With r2SCAN+rVV10, we obtain for one Fe atom on free-standing pristine monolayer 1T-HfS2 (where it lands) a Bader charge of Fe of 0.60 e, a Hirshfeld moment of Fe of 2.54 μB, a net spin moment of 2 μB, a shortest Fe-S distance of 2.22 Å and a shortest Fe-Hf distance of 2.86 Å.

With r2SCAN + T-matrix and Boltzmann transport, we obtain for the point defect F$_{i}$ in diamond cubic Si (Fd$\bar{3}$m) (charge -1, no free-carrier scattering, 1e20 defects/cm³, 300 K, relaxation-time approximation) (remark: this method missed its lab check on dopants that give free carriers) a phonon frequency (below which 50% of the heat is carried) of 1.7 THz and a phonon mean free path (below which 50% of the heat is carried) of 1500 nm.

With r2SCAN, we obtain for a Zn atom (bonded to 5 O; 3.85 Å from the defect) at an O vacancy (charge +2; the missing O was bonded to 3 In and 2 Zn; nearest metals In at 2.5 Å, In at 2.5 Å, Zn at 2.5 Å, In at 2.6 Å and Zn at 2.7 Å) in a-InZnO (In:Zn = 1:5) (remark: not checked against measurements; a learned potential made the glass; without the cell's charged background, about 0.2 eV higher per unit of positive charge; with the core hole its sign may differ) an initial-state Zn 1s binding-energy shift (relative to its element's mean in the defect-free film) of 0.18 eV and an initial-state Zn 1s binding-energy shift (relative to the same atom without the defect) of 0.04 eV.

Calculations on a water interstitial (H2O or 2 OH) in a-InGaZnO$_{4}$ (quench rate 3 K ps⁻¹) (Fermi level at the conduction band minimum, against water vapour) with DD-PBE0 (remark: a learned potential made the glass; not checked against measurements, and a related check on crystals missed; without dispersion) yield a standard deviation over sites beside voids of the formation energy (charge 0, as two hydroxyls) of 0.30 eV and a standard deviation over sites beside voids of the formation energy (charge 0, as a whole molecule) of 0.19 eV.

Calculations on an isolated pair of neutral Mg and Zr atoms (lowest electronic state found, head-on collision, by centre-of-mass energy) with scalar-relativistic MP2 (remark: not checked against measurements; less sure, as one determinant describes the pair poorly) yield a distance of closest approach (at 1 eV) of 2.374 Å.

With rev-vdW-DF2, we obtain for CCHCHCCHC* → CHCCHCHC* + C* on the Si-terminated C49-TiSi$_{2}$(021) surface (a < c < b) a C-C distance in the transition state (breaking bond) of 2.14 Å, a magnitude of the transition state's imaginary frequency (rigid slab) of 376 cm-1, a net Bader charge on the adsorbate in the transition state of -5.28 e and a zero-point correction to the forward barrier of -0.11 eV.

Calculations on benzotriazole adsorbed on bare Cu(111) (0.88 nm² cell) with transition-state theory on rev-vdW-DF2//r2SCAN+rVV10 (remark: this method missed its lab check on desorption) yield a Arrhenius activation energy of molecular desorption (250 °C) of 0.69 eV, a log10 of the rate constant of molecular desorption in s⁻¹ (150 °C) of 9.1, a log10 of the rate constant of molecular desorption in s⁻¹ (250 °C) of 10.7, a log10 of the rate constant of molecular desorption in s⁻¹ (350 °C) of 11.8 and a log10 of the rate constant of molecular desorption in s⁻¹ (450 °C) of 12.5.

With ωB97M-V//ωB97X-D3(BJ), we obtain for gaseous InCl3(NMe3) (name: trichloro(trimethylamine)indium) a change in the cation's energy on relaxing from the neutral's geometry (the cation is in loosely held pieces) of -1.76 eV.

Calculations on the aqueous C$_{5}$H$_{10}$NO$_{2}$⁺ ion (singlet, protonated at amine N and carboxyl O; ligand, in any protonation state: L-prolinate) with ωB97M-V/SMD//B3LYP-D4 with no outer waters yield a HOMO energy of -11.208 eV, a LUMO energy (may be a diffuse state) of 0.874 eV, a continuum solvation energy of -282.9 kJ/mol and a dipole moment (about the center of mass) of 5.20 D.

With B2GP-PLYP-D3(BJ)//ωB97X-D3(BJ), we obtain for the gas-phase dissociative electron attachment e⁻ + MoCp2Me2 → MoCpMe2 + Cp⁻ (remark: not checked against measurements; a ground state's spin is unsure) a thermochemical threshold energy at 0 K of 2.37 eV.

With B2GP-PLYP-D3(BJ)//ωB97X-D3(BJ), we obtain for the gas-phase dissociative electron attachment e⁻ + IrMe(CO)3 → Ir(CO)3⁻ + CH3 (remark: not checked against measurements) a thermochemical threshold energy at 0 K of 0.05 eV.

With PBE0-D3(BJ)//ωB97X-D3(BJ), we obtain for the gas-phase ion-pair formation e⁻ + SiCpH2 → SiH2⁺ + Cp⁻ + e⁻ (remark: not checked against measurements) a thermochemical threshold energy at 0 K of 9.42 eV.

With r2SCAN+rVV10, we obtain for Al(110) + 17.8 S/nm² (adsorbed on the bare surface) (0.90 nm² cell) (remark: a rebuilt layer, which a real surface needn't reach) a mean Bader charge before the modification (surface Al bonded to 1 S of the added atoms) of 0.07 e, a mean Bader charge after the modification (surface Al bonded to 1 S of the added atoms) of 0.58 e, a mean length of the intact back bonds to Al before the modification (surface Al bonded to 1 S of the added atoms) of 2.825 Å and a mean length of the intact back bonds to Al after the modification (surface Al bonded to 1 S of the added atoms) of 2.851 Å.

Calculations on polar orthorhombic HfO$_{2}$ (space group Pca2₁) ((111) film at +2% biaxial strain, uniform polarization reversal through the tetragonal structure) with PBEsol (remark: the same calculation in r2SCAN+rVV10 missed its lab check; the tetragonal structure is no minimum here, so the path may pass by others; real films switch at far lower fields) yield an intrinsic coercive field from the path's steepest slope (forward) of 14.4 MV/cm and an intrinsic coercive field from the path's steepest slope (backward) of 14.4 MV/cm.

With r2SCAN, we obtain for a suspended 0.94 nm diameter [111]-oriented nanowire of Mo (Im$\bar{3}$m) (12 atoms per repeat) a share of the bulk's bonds lost in the ideal cut (bonds of up to 3.28 Å) of 29 % and a share of undercoordinated atoms in the ideal cut of 75 %.

With r2SCAN + Boltzmann transport with a constant mean free path, we obtain for CaCdGe (P$\bar{6}$2m) (r2SCAN structure) (remark: this method missed its lab check; its Fermi surface is small, so slight doping could change this greatly; the bands' parts of the mean Hall coefficient nearly cancel, so unequal scattering could change even its sign) an apparent carrier density from the size of the mean Hall coefficient at 295 K of 0.103 ×10²² cm⁻³ and a Hall mobility at 295 K per nm of mean free path of 2.11 cm²/(V s).

With r2SCAN-D4//ωB97X-D3(BJ), we obtain for the reactant complex of the gas-phase reaction Hf(MeCp)2(CH3)2 + HOSiH2OSiH2OH → Hf(OSiH2OSiH2OH)(MeCp)2(CH3) + CH4 (singlet; second reactant: a molecular model of a pair of neighbouring silanols; surface modeled: silica) (remark: not checked against measurements) an enthalpy at 298 K relative to the separated reactants of -28.9 kJ/mol.

Calculations on one Sb atom on free-standing pristine monolayer h-BN (where it lands, in a periodic sheet of 72 atoms) with HSE06+rVV10 on r2SCAN+rVV10 geometries yield a highest filled level relative to the vacuum (on the atom's side) of -5.91 eV and a lowest empty level relative to the vacuum (on the atom's side) of -3.01 eV.

With PBEsol, we obtain for the open [11$\bar{2}$] step on the (111) surface of Ir (Fm$\bar{3}$m) (unreconstructed, one layer high, from the vicinal (132) surface with terraces 5.4 Å wide) a lowering of the step energy by relaxation (per period) of 286 meV, a number of missing neighbours per period (within 3.25 Å, beyond the terraces') of 4, a step period of 4.70 Å and a step height of 2.21 Å.

With r2SCAN+rVV10, we obtain for an unsupported (11$\bar{2}$0) slab of corundum-type α-Al$_{2}$O$_{3}$ (space group R$\bar{3}$c) containing 4 cation layers (indexed on a 4.8 × 4.8 × 13.0 Å cell, bare) (remark: not checked against measurements) an effective coordination number in cation layer 1 (counted from the surface, mean of both faces) of 4.5 and an effective coordination number in cation layer 2 (counted from the surface, mean of both faces) of 5.7.

With HSE06-D3(BJ)//r2SCAN+rVV10, we obtain for the etch step *OH + *OH → *O + H2O(g) (H2O forming from OH and a neighbouring OH; once the site has reacted with 2 HCl) on bare MgO(100) (1.41 nm² cell) (remark: not checked against measurements; a higher saddle may lie on the way; the initial surface may have a lower form; the saddle covers only a later part of the step; the saddle covers only part of the step) a reverse barrier (from the adsorbed products) of 0.34 eV.

Calculations on wurtzite Al0.75Sc0.25N with B on 8.33% of the cation sites ((0001) film at +2% biaxial strain, one quasi-random Al32Sc12B4N48 cell, single domain) with r2SCAN (remark: not checked against measurements) yield a piezoelectric constant e33 of 2.75 C/m², a piezoelectric constant e31 of -0.50 C/m², a piezoelectric constant e15 of -0.10 C/m² and a piezoelectric constant e31,f of a clamped film of -2.08 C/m².

With r2SCAN with HSE06 band edges, we obtain for the point defect Cu$_{i}$ in YAG (Y$_{3}$Al$_{5}$O$_{12}$) (Ia$\bar{3}$d) (remark: a lower state may be missing; the carriers may be the host's own; a charge may not be stable; a further charge may be stable) a highest stable charge of 3 e.

With r2SCAN + a Boltzmann size-effect model, we obtain for Li$_{5}$Ni$_{3}$N$_{3}$ (P$\bar{6}$2m) ((10-11) top surface, current along [-12-10], single crystal with fully diffuse surfaces) (remark: not checked against measurements; its bulk resistivity comes from a calculation that missed its lab check) a square-wire resistivity at 295 K (5 nm wide) of 874 μΩ cm, a square-wire resistivity at 295 K (10 nm wide) of 456 μΩ cm and a square-wire resistivity at 295 K (20 nm wide) of 247 μΩ cm.